Relaxed structures from a DFT study of Cd on Si's site at the perfect screw dislocation in Si (Fd-3m)

They can include metastable forms and reference structures, such as a clean host or a free molecule. Learned potentials proposed many of the starting structures, and made any amorphous part.

The defect in the dipole's cell (CdSi575, charge -1, net moment 1 μB), relaxed in r2SCAN:
576
Lattice="20.3435 -18.8596 1.9249 19.8426 18.8596 -1.9245 0 0 15.3992" pbc="T T T"
Si 28.892 9.818 -0.964
Si 13.285 8.967 -0.683
Si 26.658 9.077 -0.746
Si 24.426 5.968 -0.565
Si 13.279 6.611 -0.62
Si 15.505 9.774 -0.55
Si 24.414 13.008 -0.579
Si 17.763 5.878 -0.459
Si 19.982 6.686 -0.453
Si 19.974 9.042 -0.496
Si 22.196 9.846 -0.542
Si 15.504 12.132 -0.519
Si 22.19 12.204 -0.488
Si 17.723 12.935 -0.446
Si 17.79 3.524 -0.318
Si 17.703 15.29 -0.317
Si 19.914 16.106 -0.295
Si 15.732 0.366 -0.022
Si 39.063 0.388 0.005
Si 19.851 18.458 -0.048
Si 13.569 -0.452 0.055
Si 5.595 0.443 0.082
Si 28.825 0.556 0.151
Si 24.656 -3.484 0.424
Si 13.504 -2.81 0.366
Si 5.485 2.787 0.362
Si 34.52 3.471 0.378
Si 32.301 2.649 0.494
Si 11.319 -3.7 0.647
Si 26.867 -2.654 0.596
Si 7.716 3.511 0.613
Si 11.307 -6.019 0.719
Si 7.71 5.886 0.711
Si 30.023 6.678 0.835
Si 29.144 -9.03 0.933
Si 29.141 -6.664 0.865
Si 30.025 9.034 0.912
Si 9.055 -6.685 1.039
Si 9.926 9.017 0.982
Si 27.773 6.01 1.146
Si 9.925 6.654 1.058
Si 31.36 -5.9 1.188
Si 27.767 3.695 1.197
Si 12.162 9.764 1.197
Si 25.547 9.846 1.231
Si 31.351 -3.527 1.281
Si 25.545 12.211 1.296
Si 6.764 -2.664 1.378
Si 12.203 2.679 1.356
Si 14.41 5.846 1.351
Si 16.632 6.647 1.441
Si 23.323 6.708 1.396
Si 16.627 9.004 1.391
Si 23.318 9.065 1.367
Si 18.848 9.808 1.43
Si 14.381 12.915 1.394
Si 4.546 -3.488 1.498
Si 33.583 -2.803 1.528
Si 25.545 2.897 1.454
Si 14.424 3.488 1.498
Si 21.103 5.906 1.478
Si 18.84 12.163 1.473
Si 21.058 12.969 1.46
Si 10.284 -0.549 1.608
Si 18.914 2.738 1.64
Si 21.125 3.55 1.611
Si 21.03 15.323 1.601
Si 33.475 -0.458 1.792
Si 25.508 0.604 1.756
Si 23.391 -0.345 1.933
Si 2.197 0.418 1.906
Si 12.403 0.354 1.888
Si 18.985 0.387 1.91
Si 35.698 0.359 1.899
Si 16.779 -0.429 1.961
Si 6.675 -0.339 2.03
Si 19.155 -16.12 2.177
Si 21.367 -15.304 2.202
Si 21.313 -3.516 2.233
Si 16.833 -2.781 2.195
Si 21.347 -12.948 2.335
Si 19.097 -6.689 2.347
Si 14.621 -3.586 2.296
Si 23.536 -2.695 2.3
Si 35.649 2.703 2.255
Si 4.359 3.577 2.288
Si 16.881 -12.216 2.371
Si 23.565 -12.143 2.414
Si 16.877 -9.856 2.425
Si 19.099 -9.048 2.386
Si 14.632 -5.94 2.424
Si 21.318 -5.877 2.364
Si 14.658 -13.023 2.456
Si 23.567 -9.784 2.45
Si 25.794 -6.615 2.536
Si 10.154 -2.773 2.514
Si 31.154 3.493 2.533
Si 12.416 -9.086 2.619
Si 25.786 -8.973 2.592
Si 12.418 -6.739 2.63
Si 28.968 0.547 2.564
Si 28.027 -5.836 2.726
Si 28.023 -3.454 2.666
Si 8.812 2.869 2.66
Si 31.159 5.853 2.686
Si 8.709 0.563 2.935
Si 28.892 9.824 2.893
Si 7.934 -5.869 3.032
Si 28.917 2.822 3.013
Si 32.507 -6.744 3.113
Si 11.059 5.85 3.051
Si 26.663 6.704 3.137
Si 26.663 9.063 3.133
Si 7.946 -3.499 3.154
Si 30.257 -2.779 3.231
Si 11.06 3.484 3.189
Si 13.284 6.636 3.235
Si 13.278 8.998 3.171
Si 24.438 5.927 3.321
Si 15.505 9.782 3.3
Si 22.192 9.838 3.307
Si 15.499 12.139 3.33
Si 24.41 12.997 3.26
Si 34.714 -3.589 3.445
Si 24.453 3.571 3.439
Si 17.756 5.87 3.389
Si 19.977 6.678 3.394
Si 19.971 9.034 3.352
Si 22.188 12.196 3.359
Si 17.718 12.942 3.405
Si 36.926 -2.784 3.547
Si 3.396 -2.718 3.48
Si 15.563 2.699 3.479
Si 17.779 3.514 3.527
Si 17.696 15.298 3.537
Si 22.24 2.77 3.558
Si 19.907 16.109 3.56
Cd 26.857 -0.359 3.709
Si 3.242 -0.378 3.82
Si 36.873 -0.431 3.776
Si 32.523 0.349 3.846
Si 15.602 0.357 3.835
Si 22.292 0.421 3.835
Si 39.08 0.385 3.83
Si 19.833 18.459 3.825
Si 13.378 -0.459 3.936
Si 20.103 -0.4 3.861
Si 5.406 0.438 3.9
Si 22.493 -16.092 4.101
Si 18.025 -15.346 4.135
Si 17.955 -3.566 4.135
Si 20.167 -2.751 4.119
Si 30.399 -0.547 4.068
Si 13.489 -2.803 4.214
Si 5.471 2.797 4.213
Si 34.511 3.485 4.241
Si 18.003 -12.989 4.275
Si 24.686 -12.929 4.341
Si 20.223 -12.181 4.269
Si 20.218 -9.824 4.314
Si 15.756 -6.723 4.336
Si 22.436 -6.663 4.314
Si 17.974 -5.921 4.264
Si 24.675 -3.491 4.303
Si 13.543 -12.236 4.427
Si 15.758 -9.079 4.366
Si 22.439 -9.02 4.361
Si 24.657 -5.854 4.421
Si 32.289 2.674 4.37
Si 26.91 -12.147 4.515
Si 13.541 -9.885 4.497
Si 26.911 -9.791 4.531
Si 11.258 -3.527 4.461
Si 7.656 3.686 4.5
Si 11.264 -5.902 4.555
Si 26.919 -2.793 4.578
Si 7.669 6.005 4.577
Si 29.147 -6.681 4.713
Si 30.01 6.635 4.675
Si 29.142 -9.04 4.777
Si 9.931 9.025 4.835
Si 30.013 9.002 4.757
Si 9.049 -6.672 4.898
Si 9.923 6.668 4.903
Si 31.403 -6.021 5.028
Si 27.797 5.836 5.003
Si 31.421 -3.702 5.094
Si 27.803 3.443 5.073
Si 12.162 9.775 5.075
Si 25.532 9.866 5.077
Si 25.531 12.221 5.148
Si 6.772 -2.696 5.198
Si 12.212 2.65 5.233
Si 14.408 5.833 5.198
Si 23.314 6.707 5.248
Si 16.627 9.001 5.239
Si 23.312 9.064 5.218
Si 4.552 -3.505 5.335
Si 25.57 2.71 5.349
Si 21.095 5.907 5.329
Si 16.631 6.642 5.291
Si 18.849 9.807 5.278
Si 18.844 12.164 5.319
Si 14.386 12.914 5.254
Si 21.064 12.973 5.308
Si 33.604 -2.814 5.379
Si 14.432 3.471 5.351
Si 21.041 15.33 5.447
Si 8.689 0.532 5.456
Si 18.903 2.737 5.486
Si 21.114 3.551 5.461
Si 33.674 -0.456 5.684
Si 6.57 -0.372 5.734
Si 18.966 0.385 5.735
Si 16.776 -0.434 5.763
Si 23.368 -0.394 5.812
Si 2.196 0.415 5.804
Si 25.553 0.358 5.759
Si 35.836 0.36 5.765
Si 12.298 0.324 5.882
Si 19.161 -16.125 6.022
Si 21.372 -15.315 6.048
Si 16.824 -2.785 6.034
Si 14.613 -3.596 6.14
Si 21.277 -3.542 6.082
Si 23.488 -2.737 6.148
Si 35.67 2.7 6.097
Si 4.355 3.573 6.144
Si 21.35 -12.959 6.183
Si 16.878 -12.214 6.224
Si 19.094 -9.054 6.239
Si 19.086 -6.699 6.201
Si 21.304 -5.896 6.214
Si 14.657 -13.018 6.318
Si 23.569 -12.158 6.264
Si 16.873 -9.857 6.277
Si 23.562 -9.803 6.299
Si 14.628 -5.951 6.264
Si 12.401 -9.096 6.441
Si 25.789 -9.025 6.437
Si 12.404 -6.737 6.432
Si 25.786 -6.665 6.382
Si 8.82 2.755 6.367
Si 31.115 3.47 6.415
Si 28.045 -3.604 6.517
Si 10.163 -2.884 6.507
Si 31.129 5.84 6.542
Si 28.028 -5.942 6.611
Si 30.338 -0.579 6.614
Si 28.888 9.807 6.735
Si 10.264 -0.578 6.784
Si 7.917 -5.865 6.89
Si 30.274 -2.889 6.939
Si 11.041 5.846 6.895
Si 26.654 6.701 6.931
Si 26.656 9.055 6.95
Si 32.508 -6.731 7.01
Si 7.915 -3.499 7.032
Si 28.902 2.734 7.04
Si 11.028 3.478 7.011
Si 13.285 8.965 7.016
Si 13.279 6.61 7.08
Si 15.505 9.773 7.15
Si 24.413 13.009 7.119
Si 17.762 5.877 7.241
Si 24.438 5.908 7.154
Si 19.98 6.684 7.247
Si 19.973 9.041 7.204
Si 22.195 9.845 7.158
Si 15.506 12.131 7.181
Si 22.189 12.204 7.211
Si 34.717 -3.592 7.302
Si 3.416 -2.72 7.321
Si 15.578 2.706 7.338
Si 24.454 3.546 7.268
Si 17.724 12.935 7.254
Si 36.925 -2.783 7.41
Si 22.233 2.758 7.399
Si 17.788 3.523 7.382
Si 17.705 15.29 7.384
Si 19.915 16.108 7.405
Si 32.379 0.313 7.54
Si 3.372 -0.376 7.678
Si 20.038 -0.408 7.712
Si 26.637 -0.406 7.736
Si 36.883 -0.433 7.676
Si 15.731 0.364 7.677
Si 22.228 0.407 7.677
Si 39.068 0.388 7.705
Si 19.855 18.46 7.652
Si 13.567 -0.453 7.753
Si 5.595 0.442 7.782
Si 22.486 -16.091 7.962
Si 18.036 -15.339 7.98
Si 17.935 -3.568 7.985
Si 20.144 -2.758 7.968
Si 28.76 0.514 7.957
Si 18.01 -12.985 8.123
Si 20.228 -12.18 8.116
Si 17.959 -5.924 8.115
Si 24.64 -3.517 8.126
Si 13.502 -2.813 8.064
Si 5.484 2.786 8.062
Si 34.519 3.466 8.078
Si 24.687 -12.931 8.202
Si 20.219 -9.825 8.162
Si 15.746 -9.085 8.217
Si 22.44 -9.023 8.209
Si 15.74 -6.728 8.188
Si 22.433 -6.667 8.163
Si 32.3 2.64 8.192
Si 13.518 -12.236 8.281
Si 13.518 -9.871 8.346
Si 24.657 -5.873 8.264
Si 11.317 -3.704 8.345
Si 26.866 -2.722 8.291
Si 7.716 3.508 8.314
Si 26.903 -12.134 8.415
Si 26.908 -9.785 8.413
Si 11.304 -6.024 8.418
Si 7.71 5.882 8.414
Si 30.011 6.664 8.533
Si 29.152 -9.065 8.648
Si 29.16 -6.713 8.587
Si 30.018 9.023 8.613
Si 9.052 -6.692 8.739
Si 9.93 9.002 8.696
Si 27.759 5.992 8.849
Si 9.928 6.642 8.767
Si 31.369 -5.912 8.892
Si 27.745 3.671 8.91
Si 12.164 9.757 8.899
Si 25.546 9.844 8.922
Si 31.368 -3.536 8.976
Si 25.545 12.209 8.991
Si 6.764 -2.664 9.077
Si 12.202 2.678 9.056
Si 14.409 5.845 9.051
Si 16.631 6.647 9.14
Si 23.323 6.702 9.089
Si 16.626 9.003 9.091
Si 23.318 9.062 9.062
Si 18.847 9.808 9.129
Si 14.385 12.912 9.095
Si 4.545 -3.487 9.197
Si 33.594 -2.805 9.229
Si 25.561 2.779 9.209
Si 14.423 3.487 9.198
Si 21.102 5.903 9.178
Si 18.84 12.164 9.173
Si 21.056 12.974 9.158
Si 10.283 -0.55 9.305
Si 18.911 2.735 9.341
Si 21.125 3.546 9.311
Si 21.03 15.326 9.3
Si 33.478 -0.458 9.485
Si 23.326 -0.388 9.635
Si 2.2 0.419 9.606
Si 12.402 0.354 9.588
Si 18.96 0.386 9.626
Si 25.495 0.421 9.565
Si 35.703 0.359 9.596
Si 16.761 -0.432 9.669
Si 6.675 -0.339 9.729
Si 19.156 -16.12 9.876
Si 21.367 -15.304 9.901
Si 21.273 -3.542 9.926
Si 16.825 -2.785 9.897
Si 21.346 -12.95 10.035
Si 19.084 -6.701 10.047
Si 14.615 -3.591 9.997
Si 23.485 -2.729 9.981
Si 35.655 2.703 9.953
Si 4.359 3.577 9.988
Si 16.876 -12.222 10.071
Si 23.564 -12.147 10.114
Si 16.871 -9.863 10.125
Si 19.092 -9.058 10.086
Si 14.627 -5.946 10.124
Si 21.303 -5.896 10.062
Si 14.653 -13.029 10.156
Si 23.564 -9.79 10.15
Si 25.79 -6.632 10.235
Si 10.154 -2.774 10.213
Si 31.153 3.477 10.235
Si 12.41 -9.094 10.319
Si 25.785 -8.987 10.293
Si 12.413 -6.745 10.33
Si 28.039 -3.506 10.325
Si 28.03 -5.874 10.431
Si 8.812 2.867 10.361
Si 31.149 5.843 10.382
Si 28.799 0.548 10.483
Si 8.709 0.561 10.635
Si 28.892 9.828 10.591
Si 7.934 -5.87 10.73
Si 28.905 2.858 10.748
Si 32.514 -6.751 10.816
Si 11.061 5.843 10.756
Si 26.658 6.719 10.831
Si 26.66 9.074 10.828
Si 7.946 -3.5 10.852
Si 30.26 -2.788 10.916
Si 11.061 3.479 10.892
Si 13.285 6.634 10.937
Si 13.28 8.996 10.873
Si 24.436 5.931 11.011
Si 15.506 9.781 11.001
Si 22.19 9.847 10.997
Si 15.5 12.137 11.032
Si 24.411 12.998 10.956
Si 34.717 -3.592 11.148
Si 24.453 3.575 11.132
Si 17.755 5.871 11.088
Si 19.975 6.678 11.092
Si 19.971 9.035 11.05
Si 22.187 12.202 11.054
Si 17.719 12.942 11.106
Si 36.928 -2.784 11.249
Si 3.397 -2.717 11.179
Si 15.561 2.699 11.179
Si 17.777 3.515 11.227
Si 17.696 15.298 11.238
Si 22.242 2.766 11.258
Si 19.907 16.11 11.261
Si 26.771 -0.341 11.423
Si 3.243 -0.377 11.52
Si 36.877 -0.43 11.474
Si 15.593 0.357 11.542
Si 22.285 0.416 11.546
Si 32.512 0.355 11.531
Si 39.083 0.387 11.529
Si 19.832 18.46 11.526
Si 13.371 -0.459 11.639
Si 20.095 -0.401 11.569
Si 5.407 0.439 11.601
Si 22.493 -16.091 11.801
Si 18.029 -15.344 11.833
Si 17.949 -3.568 11.837
Si 20.16 -2.753 11.821
Si 30.397 -0.562 11.787
Si 13.489 -2.803 11.916
Si 5.471 2.797 11.914
Si 34.521 3.488 11.939
Si 18.005 -12.987 11.974
Si 24.686 -12.929 12.042
Si 20.225 -12.178 11.969
Si 20.219 -9.82 12.013
Si 15.753 -6.726 12.036
Si 22.438 -6.655 12.012
Si 17.971 -5.923 11.965
Si 24.639 -3.484 11.968
Si 13.536 -12.243 12.127
Si 15.754 -9.083 12.066
Si 22.442 -9.015 12.06
Si 24.662 -5.848 12.114
Si 26.86 -2.663 12.101
Si 32.302 2.68 12.068
Si 26.91 -12.149 12.216
Si 13.536 -9.89 12.198
Si 26.911 -9.794 12.234
Si 11.258 -3.526 12.161
Si 7.656 3.686 12.201
Si 11.264 -5.901 12.255
Si 7.67 6.005 12.278
Si 29.146 -6.683 12.421
Si 30.02 6.655 12.374
Si 29.14 -9.043 12.485
Si 9.93 9.026 12.538
Si 30.02 9.017 12.455
Si 9.049 -6.669 12.597
Si 9.922 6.667 12.605
Si 31.403 -6.024 12.725
Si 27.801 5.896 12.706
Si 31.413 -3.706 12.795
Si 27.806 3.526 12.78
Si 12.16 9.776 12.775
Si 25.532 9.875 12.775
Si 25.532 12.227 12.847
Si 6.774 -2.695 12.897
Si 12.214 2.648 12.935
Si 14.409 5.833 12.899
Si 23.305 6.733 12.928
Si 16.628 9.002 12.939
Si 23.308 9.083 12.906
Si 4.553 -3.504 13.033
Si 21.095 5.909 13.026
Si 16.632 6.643 12.991
Si 18.851 9.808 12.977
Si 18.845 12.165 13.018
Si 14.383 12.914 12.953
Si 21.065 12.974 13.007
Si 33.599 -2.813 13.075
Si 25.579 2.792 13.057
Si 14.433 3.471 13.052
Si 21.041 15.33 13.147
Si 8.689 0.532 13.157
Si 18.904 2.739 13.185
Si 21.115 3.553 13.159
Si 33.668 -0.453 13.374
Si 6.571 -0.372 13.434
Si 18.965 0.387 13.44
Si 25.694 0.448 13.359
Si 16.776 -0.433 13.465
Si 23.466 -0.365 13.473
Si 2.196 0.416 13.504
Si 35.833 0.361 13.457
Si 12.296 0.324 13.585
Si 19.163 -16.123 13.721
Si 21.375 -15.311 13.748
Si 16.828 -2.782 13.739
Si 14.617 -3.592 13.842
Si 21.293 -3.523 13.779
Si 23.509 -2.707 13.838
Si 35.674 2.702 13.797
Si 4.356 3.577 13.844
Si 21.352 -12.955 13.883
Si 16.882 -12.209 13.923
Si 19.099 -9.046 13.939
Si 19.095 -6.689 13.9
Si 21.315 -5.88 13.914
Si 14.661 -13.014 14.016
Si 23.571 -12.15 13.964
Si 16.878 -9.852 13.977
Si 23.565 -9.793 13.999
Si 14.631 -5.946 13.965
Si 12.407 -9.087 14.141
Si 25.792 -9.01 14.136
Si 12.408 -6.73 14.132
Si 25.788 -6.646 14.078
Si 8.821 2.755 14.067
Si 31.137 3.493 14.107
Si 28.001 -3.485 14.157
Si 10.164 -2.882 14.207
Si 31.142 5.859 14.24
Si 28.01 -5.857 14.273
Si 30.386 -0.585 14.277
Si 10.264 -0.577 14.487
Si 7.918 -5.862 14.589
Si 30.258 -2.88 14.633
Si 11.042 5.846 14.594
Si 26.655 6.732 14.637
Si 32.504 -6.73 14.712
Si 7.916 -3.497 14.732
Si 28.923 2.784 14.707
Si 11.029 3.478 14.711
Si 24.429 3.632 14.941
Si 34.709 -3.592 15.002
Si 3.417 -2.72 15.021
Si 15.58 2.708 15.037
Si 36.92 -2.783 15.109
Si 22.239 2.771 15.098
Si 32.395 0.323 15.241
Si 3.371 -0.376 15.378
Si 20.086 -0.396 15.394
Si 36.875 -0.433 15.374
Si 26.679 -0.329 15.4
Si 22.297 0.415 15.355
Si 22.487 -16.089 15.662
Si 18.04 -15.336 15.679
Si 17.954 -3.557 15.686
Si 20.169 -2.745 15.672
Si 18.013 -12.982 15.822
Si 20.231 -12.174 15.815
Si 17.969 -5.914 15.815
Si 24.688 -12.927 15.901
Si 20.225 -9.817 15.862
Si 15.754 -9.076 15.916
Si 22.446 -9.01 15.908
Si 15.749 -6.719 15.888
Si 22.444 -6.651 15.862
Si 13.529 -12.223 15.979
Si 13.526 -9.86 16.045
Si 24.666 -5.847 15.962
Si 26.904 -12.125 16.113
Si 26.908 -9.774 16.11
